Simulation summary

In2Al2NSb3 (Pmm2) / PET-OMat-S (machine-learned potential) / modulus of rigidity (Hill average) 17.54 GPa / modulus of elasticity (Hill average) 47.47 GPa / ν<sub>VRH</sub> 0.353 / Vickers hardness (empirical model) 2.649 GPa / longitudinal wave velocity of the polycrystalline aggregate 3.866 km/s / shear sound speed (polycrystalline) 1.842 km/s
Sc<sub>2</sub>InAlN<sub>4</sub> (#10) / PET-OMAD-S (machine-learned potential) / modulus of rigidity (Hill average) 120.5 GPa / modulus of elasticity (Hill average) 302.6 GPa / ν<sub>VRH</sub> 0.256 / longitudinal wave velocity of the polycrystalline aggregate 8.166 km/s / shear sound speed (polycrystalline) 4.676 km/s / θ<sub>D</sub> from the mean sound velocity 698.8 K